crystal; case; functional; remark; reactant adsorption energy (negative if bound) [eV]; relative energy of the separated products (separated reactants = 0) [eV]; reaction energy before product desorption (relative to isolated reactants) [eV]; desorption energy E_des of the volatile product [eV]
Si(111), with one H on each top Si atom; etch step (*Si)GeHF2 + HCl(g) → *SiH + GeHClF2(g) (HCl breaking the last Ge-Si back bond), 1.15 nm² cell; HSE06-D3(BJ)//r²SCAN+rVV10 with a ωB97M-V cluster correction; not checked against measurements; -0.26; -0.11; -0.35; 0.24